First-principles data

At the r2SCAN level, Fe2PS3 (Pm) shows an E_f of -0.5 eV per atom.